{"compound": "β-gallium oxide", "system": "Sn-Li pair (SnGa–LiGa), charge -1, on the Ga site with 6 O at 1.94 to 2.07 Å, atom: Li with 6 O at 1.98 to 2.32 Å, part of the defect", "method": "r2SCAN ΔSCF", "remark": "such values missed their lab check, which had only other elements", "Li 1s core-level shift with respect to Li_Ga in the -2 charge state [eV]": 0.42, "initial-state term of ΔEB(Li 1s) (reference: Li on the Ga site, defect charge -2) [eV]": 0.43, "final-state relaxation contribution to the Li 1s BE shift (reference: Li on the Ga sublattice at charge -2) [eV]": -0.01}
{"compound": "wurtzite gallium nitride", "system": "H-Li pair (H_i–Li_Ga), charge -1, atom: Li with 1 H at 1.81 Å, 3 N at 1.92 Å and 3 Ga at 2.66 Å, part of the defect", "method": "r2SCAN ΔSCF", "remark": "such values missed their lab check, which had only other elements", "Li 1s core-level shift with respect to Li_Ga in the -2 charge state [eV]": 0.99, "initial-state term of ΔEB(Li 1s) (reference: Li on the Ga site, defect charge -2) [eV]": 1.14, "final-state relaxation contribution to the Li 1s BE shift (reference: Li on the Ga sublattice at charge -2) [eV]": -0.15}